Task: estimate the r2SCAN+rVV10 result for the reaction Si-O + NH3 → Si-NH2 + H-O of one molecule with one Si-O bond in amorphous SiOₓ with x = 1.5 (modelled as Si44O66) (at one 1.61 Å bond picked as typical, with the attacked Si bonded to 4 O, and the leaving O to 2 Si at an angle of 165° to the bond) (remark: this method missed its lab check on reaction energies; the glass is a bond-switching model; other bonds change too).
Answer: reaction Gibbs energy at 25 °C and 1 bar partial pressure of each gas 1.86 eV, reaction Gibbs energy at 400 °C and 1 bar partial pressure of each gas 2.49 eV and reaction Gibbs energy at 900 °C and 1 bar partial pressure of each gas 3.29 eV

Task: estimate the r2SCAN+rVV10 result for the reaction Si-H + H2S → Si-SH + H2 of one molecule with one Si-H bond in hydrogenated amorphous silicon, with 10% H (modelled as H12Si108) (at one 1.49 Å bond picked for a low transition state, with the attacked Si bonded to 1 H and 3 Si, and the leaving H to 1 Si) (remark: this method missed its lab check on reaction energies; a learned potential made the glass; some cells of the glass have a lower form).
Answer: ΔrG at 25 °C and gas partial pressures of 1 bar each, with the by-product released as a gas -0.36 eV, ΔrG at 400 °C and gas partial pressures of 1 bar each, with the by-product released as a gas -0.25 eV and ΔrG at 900 °C and gas partial pressures of 1 bar each, with the by-product released as a gas -0.16 eV